DFT results

[vdW-DF2] AlMe3 adsorbed on bare RuO2(110), coverage 0.85 per nm², intact (remark: the same calculation in r2SCAN+rVV10 missed its lab check; at best metastable, as a reacted form is lower in r2SCAN+rVV10): E_ads (vs. ½ Al2Me6) = -1.38 eV
[r2SCAN+rVV10 on rescaled rev-vdW-DF2 geometries] atomic Si on the ferromagnetic Co(0001) surface, 2.1 Si atoms/nm², most stable site (remark: the same calculation in rev-vdW-DF2 missed its lab check on pure metals): adsorption energy (Si taken from solid Si, negative if exothermic) = -0.02 eV
[HSE06-D3//r2SCAN+rVV10] AlMe3 adsorbed on α-cristobalite SiO2(101) with 4.9 F per nm², coverage 0.61 per nm², intact (remark: not checked against measurements): E_ads (vs. ½ Al2Me6) = -0.01 eV
[ωB97M-V//r2SCAN+rVV10] AlMe3 adsorbed on GaN(0001), with NH2 on three in four of the top Ga atoms and NH3 on the rest, coverage 0.95 per nm², intact (remark: not checked against measurements; the slab has an unscreened polarization field): E_ads (vs. ½ Al2Me6) = -0.65 eV
[RPBE-D3(0) on r2SCAN+rVV10 geometries] one CH4 molecule on free-standing monolayer h-BN with a triangular nine-atom hole (six B and three N) whose 9 rim atoms each carry one H (remark: r2SCAN+rVV10 missed its lab check on the few such cases measured): E(physisorbed system) − E(clean surface) − E(free adsorbate) = -0.216 eV
[HSE06-D3//r2SCAN+rVV10] AlCl3/chlorinated m-HfO2(-111) with 2.3 terminal + 6.9 bridging Cl nm⁻², molecular adsorption, coverage 0.76 nm⁻² (remark: not checked against measurements): ΔE_ads relative to ½ Al2Cl6(g) = -0.48 eV
[rev-vdW-DF2] O_ad on the (111) face of Rh, oxygen in the energetically favored site, area density 1.8 nm⁻² (remark: this method missed its lab check on pure metals): E_ads(O) vs. H2O(g) − H2(g) (exothermic if < 0) = 0.14 eV
[RPBE-D3//r2SCAN+rVV10] AlCl3 on C(111):H (diamond, one H per topmost C), molecular adsorption, coverage 1.14 nm⁻² (remark: not checked against measurements): ΔE_ads relative to ½ Al2Cl6(g) = 0.12 eV
[RPBE] BH3 on the bare NiAl(110) surface, molecular adsorption, coverage 1.08 nm⁻² (remark: the same calculation in r2SCAN+rVV10 missed its lab check): ΔE_ads relative to ½ B2H6(g) = -0.27 eV
[ωB97M-V//r2SCAN+rVV10] (CH3)2AlCl adsorbed on Si(100)-(2×1) with each dimer atom bonded to a single Cl, molecular adsorption, coverage 0.85 nm⁻² (remark: not checked against measurements; at best metastable, as a reacted form is lower in r2SCAN+rVV10): E(adsorbate/surface) − E(surface) − ½E([AlMe2Cl]2) = 0.25 eV
[RPBE-D3//r2SCAN+rVV10] AlCl3 adsorbed on bare monoclinic WO3(001), coverage 0.92 per nm², intact (remark: not checked against measurements): ΔE_ads relative to ½ Al2Cl6(g) = -0.80 eV
[RPBE on rescaled rev-vdW-DF2 geometries] atomic N on the Si-terminated tetragonal WSi2(112) surface, nitrogen in the energetically favored site, area density 1.2 nm⁻² (remark: the same calculation in rev-vdW-DF2 missed its lab check on pure metals): energy of adsorption per nitrogen atom from NH3 gas with 3/2 H2 gas given off (negative for an exothermic process) = 0.25 eV